Simulation summary

Si0.214B0.243N0.543:H glass (30 at.% H, 2.367 g/cc) by r²SCAN with HSE06's shift (remark: a learned potential made the glass; this method failed a lab check: refractive index) → optical constant n at 633 nm 2.000
IGZO glass (Ga:In:Zn = 81:10:9) by r²SCAN with HSE06's shift (remark: a learned potential made the glass) → optical constant n at 633 nm 1.916
amorphous In76Hf24 oxide by r²SCAN with HSE06's shift (remark: a learned potential made the glass) → optical constant n at 633 nm 2.087
amorphous Si61Zn39 oxide by r²SCAN with HSE06's shift (remark: a learned potential made the glass) → optical constant n at 633 nm 1.599
Si28.6La11.7O29.9N29.9 glass by r²SCAN with HSE06's shift (remark: a learned potential made the glass) → optical constant n at 633 nm 1.954
amorphous B47N46C7 at 3.114 g/cm³ by r²SCAN with HSE06's shift (remark: a learned potential made the glass; this method failed a lab check: refractive index) → optical constant n at 633 nm 2.315
amorphous Si-La-O (cation ratio Si:La = 94:6) by r²SCAN with HSE06's shift (remark: a learned potential made the glass) → optical constant n at 633 nm 1.476
Ga14.1Zn12.9W7.6In3.4O62 glass by r²SCAN with HSE06's shift (remark: a learned potential made the glass) → optical constant n at 633 nm 1.942
Zn27.8W8Ge2.4Ga2O59.8 glass by r²SCAN with HSE06's shift (remark: a learned potential made the glass) → optical constant n at 633 nm 1.986
Si0.457N0.543:H glass (30 at.% H, 2.687 g/cc) by r²SCAN with HSE06's shift (remark: a learned potential made the glass; this method failed a lab check: refractive index) → optical constant n at 633 nm 2.078
Ga32.1Hf6.6O61.3 glass by r²SCAN with HSE06's shift (remark: a learned potential made the glass) → optical constant n at 633 nm 1.912
Sn16.7Zn11.4Si5.3In4.5O62.1 glass by r²SCAN with HSE06's shift (remark: a learned potential made the glass) → optical constant n at 633 nm 1.984
Si0.295B0.148N0.557:H glass (12 at.% H, 2.639 g/cc) by r²SCAN with HSE06's shift (remark: a learned potential made the glass; this method failed a lab check: refractive index) → optical constant n at 633 nm 1.990
IGTO glass (Ga:In:Sn = 87:7:6) by r²SCAN with HSE06's shift (remark: a learned potential made the glass) → optical constant n at 633 nm 1.924
amorphous Zn54Sn25Ga21 oxide by r²SCAN with HSE06's shift (remark: a learned potential made the glass) → optical constant n at 633 nm 2.024
Zn11.4Ga10.6In10.6Ge8.1O59.3 glass by r²SCAN with HSE06's shift (remark: a learned potential made the glass) → optical constant n at 633 nm 1.949
B0.884N0.116:H glass (31 at.% H, 1.175 g/cc) by r²SCAN with HSE06's shift (remark: a learned potential made the glass; this method failed a lab check: refractive index) → optical constant n at 633 nm 2.021
amorphous Si43C40O9H8 at 2.493 g/cm³ by r²SCAN with HSE06's shift (remark: a learned potential made the glass; this method failed a lab check: refractive index) → optical constant n at 633 nm 2.516
Zn26.5W7.9Ge5.1O60.5 glass by r²SCAN with HSE06's shift (remark: a learned potential made the glass) → optical constant n at 633 nm 1.969